Computed values

- SiH3SiH2SiH2 adsorbed on Si-terminated NiSi2(111) precovered with 8.7 Cl per nm², 1.15 nm² cell: RPBE//rev-vdW-DF2 (remark: the same calculation in rev-vdW-DF2 missed its lab check on clean surfaces; the surface itself rearranges; the layer rearranges into a higher form than its reference, and a lower one may exist; an adsorbed state may be short-lived) change in adsorption energy from the clean surface (positive if weaker) 2.01 eV
- α-quartz SiO2(10-10) bearing 7.6 vicinal Si-OH per nm², surface O atom (bonded to H and Si, and to In of the adsorbate; donating an H bond to O; level with the adsorbate-free surface's top heavy atom) beside the adsorbed product of the step O-H* + InMe3 → O-InMe2* + CH4, surface coverage 0.76 nm⁻²: r²SCAN+rVV10 (remark: the product may have lower forms) bond length O-H 0.99 Å, bond length O-Si 1.64 Å, bond length O-In (to the adsorbate) 2.37 Å, hydrogen-bond length from H to its acceptor (donated to O) 1.65 Å
- monoclinic HfO2, Nb replacing Hf adjacent to Sn replacing Hf, charge -2, spin 1/2, about C1 symmetry, nucleus: O with 3 Hf at 2.07 to 2.32 Å and 1 Nb at 2.27 Å, 2.27 Å from the atom with the most spin: HSE06 (remark: the sign means little, as η is near 1) quadrupole coupling eQVzz/h of ¹⁷O -1.20 MHz, field-gradient asymmetry η 0.94
- anatase TiO2, Mg replacing Ti adjacent to N replacing O, charge 0, spin 1/2, about Cs symmetry, nucleus: Mg with 5 O at 1.95 to 2.09 Å, part of the defect, 2.71 Å from the atom with the most spin: DD-PBE0 on HSE06 geometries (remark: the isotropic part lacks core polarization) isotropic ²⁵Mg hyperfine coupling a 0.11 MHz, axial ²⁵Mg hyperfine coupling b (A∥ = a + 2b) -0.15 MHz
- a rearranged form of bare monoclinic ZrO2(001), after replacing 2.8 O per nm² by 2 F each, 1.07 nm² cell: r²SCAN+rVV10 highest occupied level of the slab's upper half (relative to vacuum) -8.00 eV, lowest unoccupied level of the slab's upper half (relative to vacuum) -3.49 eV
- atomic Cl adsorbed on Si-terminated tetragonal WSi2(112) precovered with 8.0 Cl per nm², 1.24 nm² cell: r²SCAN+rVV10//rev-vdW-DF2 (remark: the same calculation in rev-vdW-DF2 missed its lab check on clean surfaces; the surface itself rearranges; the layer rearranges into a lower form than its reference; the layer has a lower arrangement that the search missed; may include a further rebuilding of the surface) adsorption energy (negative if bound) -2.92 eV
- α-phase Ga2O3 (R-3c) where Ce occupies 1.56% of the Ga sites, dopant density 6.5 × 10²⁰ cm⁻³, periodically repeated neutral dopants, lattice constants fixed at the undoped r2SCAN values, no SOC: r2SCAN (remark: not checked against measurements; dopant states pin the Fermi level, so the carrier count is an estimate) shift on doping of the lowest level into which the valence band edge splits (majority spin) -0.015 eV, spectral weight of the lowest level into which the valence band edge splits (majority spin) 85 %, shift on doping of the second-lowest level into which the valence band edge splits (majority spin) 0.073 eV, spectral weight of the second-lowest level into which the valence band edge splits (majority spin) 9 %
- 4H-SiC (space group #186), Ta replacing Si, 4H polytype, charge 0, spin 1/2, on the quasi-cubic site of Si, about C1 symmetry, nucleus: Si with 4 C at 1.87 to 1.90 Å, 3.21 Å from the atom with the most spin: DD-PBE0 on HSE06 geometries (remark: not fully relaxed) net spin on the atom (in its Voronoi cell) 0.024 electrons